TiN(001)/amorphous ZrO₂/TiN(001) with an excess of 5.2 O atoms nm⁻², N atom (bonded to 5 Ti at 2.06 to 2.15 Å; 3.1 Å from the defect's centre; in the electrode's outer plane) at N on O's site (2.0 Å into the amorphous ZrO2 from the electrode's outer plane) in a stack; PBEsol ΔSCF on r2SCAN geometries (remark: atoms' shifts narrowly missed their lab check; one small model of the interface); ΔBE (N 1s, same atom, with defect minus without): -0.12 eV; initial-state contribution to the N 1s core-level shift relative to the same atom without the defect: -0.13 eV; final-state relaxation contribution to the N 1s BE shift vs. the same atom with no defect: 0.01 eV
amorphous In-Ga-O with In:Ga = 1:5, nearest metal to an H on metal at an O vacancy holding two H (charge 0); r2SCAN (remark: such values missed their lab check; a learned potential made the glass; some sites include a lasting rearrangement of the glass); magnitude of the ⁷¹Ga quadrupole coupling constant C_Q, averaged over 16 sites where the metal is Ga: 22.1 MHz; min abs(C_Q) of ⁷¹Ga for 16 sites with Ga as that atom: 10.5 MHz; maximum absolute ⁷¹Ga quadrupolar coupling constant C_Q among 16 sites where that atom is Ga: 34.2 MHz; 1σ spread in the absolute ⁷¹Ga quadrupole coupling constant C_Q across 16 sites where the atom is Ga: 7.4 MHz; mean abs. C_Q(⁷¹Ga), 5 GaO_3H_1 sites: 23.6 MHz; mean abs. C_Q(⁷¹Ga), 10 GaO_4H_1 sites: 20.5 MHz
amorphous In-Ga-Zn oxide (In:Ga:Zn = 2:1:2), In atom (with a share of the trapped electrons; neighbours O at 2.08, 2.13, 2.13 and 2.32 Å; H at 2.36 Å; nearest metal Ga at 2.78 Å; 2.23 Å from the defect) at an O vacancy with one H 2.2 Å away (charge -1; as H on metal; the missing O was bonded to 3 In and 1 Ga; the metals nearest to the vacant site are Ga at 1.6 Å, In at 2.2 Å, In at 2.5 Å, In at 2.5 Å and Ga at 3.4 Å); HSE06 ΔSCF on r2SCAN geometries (remark: not checked against measurements; a learned potential made the glass; it may ionize in a larger cell; metals trap two of the electrons, and in HSE06 such forms are almost never as stable as charge +1; without the cell's charged background, about 0.2 eV higher per unit of positive charge); In 3d chemical shift in binding energy, referenced to the average of all In sites in the defect-free film: -0.19 eV
H-terminated Ge(111) (one H per surface Ge atom), band of the Ge-H stretch of GeH bonded to three Ge (5 modes per cell) at the reacting site before the step Ge-H* + Hf(NMe2)4 → Ge-Hf(NMe2)3* + HNMe2, cell area 1.2 nm²; PBEsol (remark: not checked against measurements); infrared intensity per cell for polarization perpendicular to the surface: 110 km/mol
aqueous reaction with reactants H₂O₂ and Ge(OH)(OGeOH) and products Ge(OH)(OOH) and Ge(OH)₂, 1 molar in pure water, molecules treated as undissociated, explicit solvent omitted; DLPNO-CCSD(T)/CBS//B3LYP-D4 plus ωB97M-V/SMD solvation (remark: checked against only a few measurements); ΔG of reaction (25 °C): 5.9 kJ/mol
α-alumina, vacancy–Ga complex (V_O–Ga_Al), charge +1, spin 1/2, about C1 symmetry, nucleus: Al with 5 O at 1.83 to 1.94 Å, 3.3 Å from the atom with the most spin; DD-PBE0 on HSE06 geometries (remark: this charge is never the stable one; the isotropic part lacks core polarization); ²⁷Al isotropic hyperfine coupling constant: 66.5 MHz; b(²⁷Al) = (A_∥ − A_iso)/2: 8.27 MHz
amorphous Ga-Zn oxide (Ga:Zn = 2:1), Zn atom (with a share of the trapped electrons; neighbours O at 1.98, 1.99 and 2.14 Å; nearest metal Ga at 2.44 Å; 3.31 Å from the defect) at interstitial H (charge -1; as a hydroxyl; nearest metals Ga at 2.4 Å, Zn at 2.7 Å, Ga at 2.7 Å, Ga at 3.0 Å and Zn at 3.1 Å); r2SCAN (remark: a learned potential made the glass; metals trap two of the electrons); additional s electron count in the atom's sphere compared with its defect-free value: 0.07
a-InGaZnO (In:Ga:Zn = 10:1:1), O atom (bonded to 3 In and 1 Zn; 2.88 Å from the defect) at interstitial H (charge -1; as H on metal; nearest metals In at 1.7 Å, Zn at 2.2 Å, Ga at 3.0 Å, In at 3.1 Å and In at 3.5 Å); LAK on r2SCAN geometries (remark: such values missed their lab check; a learned potential made the glass; usually not the lowest form at this charge; includes a lasting rearrangement of the glass); ¹⁷O quadrupole coupling C_Q (eQV_zz/h): 2.28 MHz